Simulation summary

Crystal; System; Functional; Remark; Result
TS of the addition channel leading to MoO(OH)Cl2I in the gas-phase reaction of MoO2Cl2 with HI; on the singlet surface; ωB97X-D3(BJ); -; "magnitude of the imaginary frequency 1056 cm-1; total Hirshfeld charge on the first reactant's atoms 0.16 e"
transition state of the gas-phase reaction RuO4 + Si(NH2)4 → RuO3(NHSi(NH2)3)(OH); "singlet path; second reactant: a molecular model of an amino group; surface modeled: silicon nitride"; ωB97X-D3(BJ); spin-contaminated; "magnitude of the imaginary frequency 1438 cm-1; total Hirshfeld charge on the first reactant's atoms -0.06 e; magnitude of the net spin population on the first reactant's atoms 0.15"
transition state of the gas-phase reaction CoCp(CO)2 + C6H5OH → Co(OC6H5)(CO)2 + CpH; "singlet path; second reactant: a molecular model of a phenolic hydroxyl; surface modeled: an oxidised carbon mask, or a resist"; ωB97X-D3(BJ); -; "magnitude of the imaginary frequency 963 cm-1; total Hirshfeld charge on the first reactant's atoms 0.07 e"
the transition state of the gas-phase insertion MoH2Cp2 + SiCl2 → MoH(SiHCl2)Cp2; singlet path; ωB97X-D3(BJ); -; "magnitude of the imaginary frequency 412 cm-1; H-Si distance (additional bond between the two reactants) 1.85 Å; H-Si Mayer bond order (additional bond between the two reactants) 0.32; total Hirshfeld charge on the first reactant's atoms 0.09 e"
gas-phase protonolysis TS for WF6 + H2O2 → W(OOH)F5 + HF; on the singlet surface; ωB97X-D3(BJ); -; "magnitude of the imaginary frequency 232 cm-1; total Hirshfeld charge on the first reactant's atoms -0.05 e"
the transition state of the gas-phase protolysis NbCl5 + H2O2 → Nb(OOH)Cl4 + HCl; singlet path; ωB97X-D3(BJ); -; "magnitude of the imaginary frequency 679 cm-1; total Hirshfeld charge on the first reactant's atoms 0.05 e"
TS for the homogeneous vapor-phase exchange of ligands that converts WF6 and SiH(CH3)3 into WHF5 and SiF(CH3)3; on the singlet surface; ωB97X-D3(BJ); -; "magnitude of the imaginary frequency 168 cm-1; W-Si distance (additional bond between the two reactants) 3.10 Å; W-Si Mayer bond order (additional bond between the two reactants) 0.15; total Hirshfeld charge on the first reactant's atoms -0.18 e"
the transition state of the gas-phase protolysis Pt(acac)2 + HCOOH → Pt(HCOO)(acac) + Hacac; "singlet path; Hacac: acetylacetone (enol), acac: acetylacetonate"; ωB97X-D3(BJ); -; "magnitude of the imaginary frequency 251 cm-1; total Hirshfeld charge on the first reactant's atoms -0.13 e"
activated complex through which N2H4 oxidatively adds to RhCl(PF3) in the gas phase to yield Rh(NH2)2Cl(PF3); on the triplet potential energy surface; ωB97X-D3(BJ); -; "magnitude of the imaginary frequency 992 cm-1; total Hirshfeld charge on the first reactant's atoms -0.14 e; net spin population on the first reactant's atoms 1.41"
the transition state of the gas-phase ligand exchange SiH2I2 + SiH3N(CH3)2 → SiHI2N(CH3)2 + SiH4; singlet path; ωB97X-D3(BJ); -; "magnitude of the imaginary frequency 337 cm-1; Si-Si distance (additional bond between the two reactants) 2.80 Å; Si-Si Mayer bond order (additional bond between the two reactants) 0.19; total Hirshfeld charge on the first reactant's atoms -0.10 e"
TS for the homogeneous vapor-phase exchange of ligands that converts RhCl(PF3)2 and Si2H6 into RhH(PF3)2 and SiH3SiH2Cl; on the singlet surface; ωB97X-D3(BJ); -; "magnitude of the imaginary frequency 70 cm-1; Rh-Si distance (additional bond between the two reactants) 2.47 Å; Rh-Si Mayer bond order (additional bond between the two reactants) 0.56; P-H distance (additional bond between the two reactants) 2.33 Å; P-H Mayer bond order (additional bond between the two reactants) 0.12; total Hirshfeld charge on the first reactant's atoms 0.08 e"
transition state of the gas-phase protolysis Co(tmeda)Cl2 + HI → Co(tmeda)ClI + HCl; "quartet path; tmeda: tetramethylethylenediamine"; ωB97X-D3(BJ); -; "magnitude of the imaginary frequency 324 cm-1; total Hirshfeld charge on the first reactant's atoms 0.08 e; net spin population on the first reactant's atoms 2.94"